[PET-OMat-S (machine-learned potential)] Mn2FeAs(1 1 0) surface (F-43m, No. 216), film 4.0 angstroms in thickness: surface energy = 1.38 J m-2
[MACE-MPA-0 (machine-learned potential)] Ti2Ni2Zn3 (R-3m), (10-11) surface, 10.7 Å film: surface energy = 1.86 J m-2
[r2SCAN+D4] InGa3N3As(0 1 0) surface (Cm, No. 8), film 3.5 angstroms in thickness: surface energy = 0.52 J m-2
[MACE-MPA-0 (machine-learned potential)] PtPd5Ag4(1 1 0) surface (P4/mmm, No. 123), film 5.9 angstroms in thickness: surface energy = 1.23 J m-2
[HSE06] CrRu3(1 0 0) surface (Pmmn, No. 59), film 8.4 angstroms in thickness (remark: doubtful: it includes the strain energy of another functional's geometry): surface energy = 2.59 J m-2
[PBEsol] Li2BaSrBi2(11-20) surface (P-3m1, No. 164), film 9.9 angstroms in thickness: surface energy = 0.59 J m-2
[N12] UO3 (P212121), (100) surface, 5.2 Å film (remark: doubtful: it includes the strain energy of another functional's geometry): surface energy = 0.34 J m-2
[r2SCAN+SOC] ScZrZn2(1 1 0) surface (P4/mmm, No. 123), film 9.2 angstroms in thickness: surface energy = 1.55 J m-2